Computed values

formula & theory & remark & transition-state energy relative to the adsorbed reactant [eV] \\
\hline
the reaction CHNH2* → CHNH* + H* on Ru(10-11) & RPBE//rev-vdW-DF2 & - & 0.82 \\
the reaction Al(CH3)* → Al* + CH3* on Mo(110) & rev-vdW-DF2 & this method missed its lab check; the saddle is mainly another motion than the bond's breaking & 0.66 \\